First-principles data

Si, N_Si–Sn_Si, charge +1, atom: Sn with 1 N at 2.41 Å and 3 Si at 2.57 Å, part of the defect / PBEsol ΔSCF on r2SCAN geometries (remark: such values missed their lab check, which had only other elements; one k-point can split like atoms by about 0.3 eV; less sure, as charge may have moved towards the hole) / Sn 3d BE shift referenced to the tin-on-silicon defect with charge 0: 0.96 eV
cassiterite (SnO2), N_O–Ta_Sn, charge 0, atom: Sn with 1 N at 2.06 Å and 5 O at 2.06 to 2.09 Å, 2.1 Å from the defect / HSE06 ΔSCF on r2SCAN geometries (remark: such values missed their lab check, which had only other elements) / Sn 3d binding energy shift with respect to the pristine bulk: -0.29 eV